Formula	Case	Theory	Remark	Shortest Sc–N distance around Sc (×3) [Å]	Sc–N bond-stretching force constant (3 nearest N neighbours) [eV/Å²]	Sc–N distance (4th nearest N atom) [Å]	Spring constant along the line from scandium to the 4th closest nitrogen atom [eV/Å²]
gallium nitride	substitutional scandium on the gallium site (ScGa), zero net charge	GGA-PBEsol	from a small supercell, whose images affect the defect strongly	2.04	10.2	2.06	9.0
aluminum nitride	substitutional scandium on the aluminum site (ScAl), zero net charge	r²SCAN	-	2.04	10.8	2.08	8.4